FrKScAgCl6 in F-43m, #216
functional: PET-MAD-S 1.6 (machine-learned potential)
heat of formation: -2.07 eV/atom

AgAuAs2O4 in Pm, #6
functional: OFR2
remark: doubtful: it includes the strain energy of another functional's geometry
heat of formation: -0.64 eV/atom

Sr3CaAu2O4Cl2 in Pm, #6
functional: DFT (PBEsol)
heat of formation: -2.15 eV/atom

Ni3Au2CuSn6 in P-31m, #162
functional: DFT (PBEsol)
heat of formation: -0.24 eV/atom

Pb2Sn2S3Te in Amm2, #38
functional: r2SCAN+rVV10+SOC
heat of formation: -0.50 eV/atom

W5TaMo3 in Imm2, #44
functional: MACE-MPA-0 (machine-learned potential)
heat of formation: -0.06 eV/atom

Ta3Si in I-4, #82
functional: optB88-vdW
remark: doubtful: it includes the strain energy of another functional's geometry
heat of formation: -0.35 eV/atom
measured: Ta3Si (P42/n): formation enthalpy = -154 kJ/mol (298 K)

WTi2Si2C5 in R3m, #160
functional: vdW-DF-cx
remark: doubtful: it includes the strain energy of another functional's geometry
heat of formation: 0.02 eV/atom